[r2SCAN] cadmium orthosilicate (Cd2SiO4) (#55): E_form = -1.9 eV atom⁻¹
[LDA] Ca3NP (#194): E_form = -1.1 eV atom⁻¹
[rSCAN] HfTiMoPd (#99) (remark: doubtful: it includes the strain energy of another functional's geometry): E_form = -0.4 eV atom⁻¹
[r2SCAN] niggliite (PtSn): E_form = -0.6 eV atom⁻¹; vs lab value: formation enthalpy = -117 kJ/mol (NiAs type, 298 K)
[PET-MAD-S 1.6 (machine-learned potential)] PtCdAgZn (P4mm): E_form = -0.2 eV atom⁻¹
[LDA] Ta2Nb3V (#166) (remark: doubtful: it includes the strain energy of another functional's geometry): E_form = 0.1 eV atom⁻¹
[HSE06] Au2Al2SSe3 (#5): E_form = -0.6 eV atom⁻¹
[PET-OMAD-S (machine-learned potential)] Ta3Pb (P4/mmm): E_form = 0.2 eV atom⁻¹
[MS1] PbCd2Se2S (#8): E_form = -0.5 eV atom⁻¹
[PBEsol] CsRbK2Zn2O4 (#38): E_form = -1.3 eV atom⁻¹
[r2SCAN] Gd3Cu2AgO6 (#12): E_form = -2.4 eV atom⁻¹
[rVV10] SnSi2P3 (#1) (remark: doubtful: it relaxed to a cell whose proportions differ from the given one's by over 8%): E_form = -0.1 eV atom⁻¹